Task: estimate the r2SCAN+rVV10 result for the etch step Cl2(g) → Cl (on 1 O and 1 Ti) + Cl (on 1 Ti), with the surface's Ti-O parted (Cl2 breaking its Cl-Cl bond) on bare anatase TiO2(001) (1.28 nm² slab cell) (remark: not checked against measurements; a higher saddle may lie on the way; a lower path may exist; the saddle covers only a later part of the step; the surface is metastable, as it has a lower form).
Answer: activation barrier relative to the initial state 0.06 eV and ETS − E_separated reactants -0.95 eV

Task: estimate the HSE06-D3(BJ)//r2SCAN+rVV10 result for the reaction Zr(PMe3)* + PMe3(g) → Zr(PMe3)2* at a top Zr atom (originally bonded to 6 F) on ZrF4 in the amorphous phase (1.39 nm² slab cell) (remark: not checked against measurements; a state may be metastable; one site of one small amorphous model).
Answer: ΔE of ligand uptake -0.90 eV

Q: What does r2SCAN ΔSCF give for the metal atom (of those within 4 Å) whose 1s level changes most at an O vacancy (charge +2) in In-Ga-Zn oxide (amorphous, 2:1:1 metal atomic ratio) (remark: not checked against measurements; a learned potential made the glass; most sites include a lasting rearrangement of the glass)?
A: The 1σ scatter in ΔEB(Ga 2p) over 5 sites where the atom is Ga is 0.44 eV.

Task: estimate the RPBE on r2SCAN geometries result for migration of the Zn interstitial in tungsten carbide (P-6m2) (remark: not checked against measurements).
Answer: migration barrier within the (001) plane 2.78 eV, upper bound on the migration barrier for three-dimensional diffusion 5.37 eV and solution energy at the highest saddle point, relative to bulk Zn 10.27 eV

Q: What does LDA give for a bilayer of GaSe-type GaInSe2 (Se-In-Ga-Se from the bottom) on ZrSe2 in AbC BaaB stacking (stacking listed bottom to top, anions in uppercase, layers strained to a common in-plane lattice constant) (remark: not checked against measurements)?
A: The valence band maximum with respect to the top-surface vacuum level is -5.559 eV and the E_CBM − E_vac (top side) is -5.157 eV.

Task: estimate the r2SCAN+rVV10//rev-vdW-DF2 result for H2(ads) → 2 H(ads) on Ir(211) covered with 1.8 CH2CHCH2 nm⁻² (slab cell with a surface area of 1.09 nm²) (remark: the same calculation in rev-vdW-DF2 missed its lab check on clean surfaces' barriers; it may split as it lands; the saddle is mainly another motion than the bond's breaking).
Answer: intrinsic activation energy of the surface step, from the adsorbed reactant 0.15 eV

Q: What does r2SCAN on r2SCAN+rVV10 geometries give for a surface Zn atom (bonded to 3 O, and to C of the adsorbate; 1.1 Å below the adsorbate-free surface's top heavy atom) beside intact adsorbed CO on (0001) face of wurtzite-structure ZnO after hydroxylation, carrying 5.6 OH bridges per nm² (surface coverage 0.92 nm⁻²) (remark: the slab has an unscreened polarization field; a bond of the surface opens)?
A: The ground-state Bader charge of Zn is 1.11 e and the Bader atomic charge q(Zn) in the core-hole final state, hole charge counted is 1.64 e.

Task: estimate the ωB97X-D3(BJ) result for the reactant complex of the gas-phase protolysis InF3 + (CH3)3CNH2 → In((CH3)3CNH)F2 + HF (singlet).
Answer: H-F bond distance (bond that forms during the reaction) 2.85 angstrom and Mayer bond order of the H–F bond formed in the reaction 0.00